Simulation summary

At the DFT (PBE) level, Cd2SeTe (P-4m2) shows an isotropic shear modulus μ (Hill approximation) of 13.90 GPa, a Hill-averaged Young's modulus of 37.32 GPa, a second-order elastic constant C11 of 62.60 GPa, a second-order elastic constant C12 of 22.53 GPa and a second-order elastic constant C13 of 33.85 GPa. At the Stillinger-Weber (force field) level, Cd5Se4Te (I-4m2) shows an isotropic shear modulus μ (Hill approximation) of 27.71 GPa, a Hill-averaged Young's modulus of 70.25 GPa, a second-order elastic constant C11 of 87.39 GPa, a second-order elastic constant C12 of 26.34 GPa, a second-order elastic constant C13 of 36.12 GPa and a second-order elastic constant C33 of 81.60 GPa. According to MACE-MPA-0 (machine-learned potential), NaLiTaNbO6 (R3) has an isotropic shear modulus μ (Hill approximation) of 56.49 GPa, a Hill-averaged Young's modulus of 142.2 GPa, a second-order elastic constant C11 of 182.2 GPa, a second-order elastic constant C12 of 49.22 GPa, a second-order elastic constant C13 of 56.72 GPa and a second-order elastic constant C33 of 195.1 GPa. At the PET-OMAD-S (machine-learned potential) level, CuAl3 intermetallic (P-3m1) shows an isotropic shear modulus μ (Hill approximation) of 28.35 GPa, a Hill-averaged Young's modulus of 76.76 GPa, a second-order elastic constant C11 of 127.2 GPa, a second-order elastic constant C12 of 65.83 GPa, a second-order elastic constant C13 of 65.30 GPa and a second-order elastic constant C33 of 140.1 GPa.